Computed values

Formula & System & Theory & Remark & d33,eff of a clamped film along the film normal [pm/V] \\
\hline
wurtzite GaN co-doped with Ca (16.7% of cation sites) and Zr (16.7% of cation sites) & (0001) film at 0% biaxial strain, one quasi-random Ga32Ca8Zr8N48 cell, single domain & PBEsol & the same calculation in r2SCAN+rVV10 missed its lab check & 7.24 \\